C8H5NO4 [Pna2_1] by r2SCAN+rVV10 shifted to the HSE06 gap → direct absorption edge (α = 1 μm⁻¹) 3.95 eV, calculated energy difference ΔE (absorption onset minus band gap) 0.06 eV, direct absorption edge (α = 10 μm⁻¹) 4.05 eV, direct absorption coefficient at 589 nm 0.00 per μm, theoretical maximum power conversion efficiency of a 0.5 μm thick solar cell from direct absorption 0.0 %
Al1 Cs1 F6 Mg1 [Imma] by r2SCAN shifted to the HSE06 gap → direct absorption edge (α = 1 μm⁻¹) 9.59 eV, calculated energy difference ΔE (absorption onset minus band gap) 0.25 eV, direct absorption edge (α = 10 μm⁻¹) 10.59 eV, direct absorption coefficient at 589 nm 0.00 per μm, theoretical maximum power conversion efficiency of a 0.5 μm thick solar cell from direct absorption 0.0 %
GdCo3O6 [C2/m] by r2SCAN+U shifted to the HSE06 gap → direct absorption edge (α = 1 μm⁻¹) 4.21 eV, calculated energy difference ΔE (absorption onset minus band gap) 0.10 eV, direct absorption edge (α = 10 μm⁻¹) 4.35 eV, direct absorption coefficient at 589 nm 0.00 per μm, theoretical maximum power conversion efficiency of a 0.5 μm thick solar cell from direct absorption 0.0 %
B1 Bi1 Cd1 F10 [P2_1/c] by r2SCAN shifted to the HSE06 gap → direct absorption edge (α = 1 μm⁻¹) 5.02 eV, calculated energy difference ΔE (absorption onset minus band gap) 0.34 eV, direct absorption edge (α = 10 μm⁻¹) 5.42 eV, direct absorption coefficient at 589 nm 0.00 per μm, theoretical maximum power conversion efficiency of a 0.5 μm thick solar cell from direct absorption 0.0 %